DFT results

bare Ru(0001), reaction HfCl4 → HfCl3* + Cl* at a full inhibitor layer of diethyl disulfide (bound by Et2S2 → 2 C2H5S*; 2.5 per nm²), 1.57 nm² cell, gas at 10 Pa; transition-state theory on r²SCAN+rVV10 (remark: not checked against measurements; the inhibitors move aside, over an unknown barrier; the top may be a constrained point on the way into the layer; with estimated vibrations); Arrhenius activation energy of the reaction from the adsorbed state at 250 °C 0.99 eV; log10(ν / s⁻¹) of the reaction out of the adsorbed state at 250 °C 13.1; log10 of the surface reaction rate constant relative to the adsorbed state, k in s⁻¹, T = 250 °C 3.6; common logarithm of the rate coefficient for the reverse process (per second) at 250 °C 1.1; log10 of the forward rate per site in s⁻¹ at 250 °C, ignoring the reverse reaction -2.6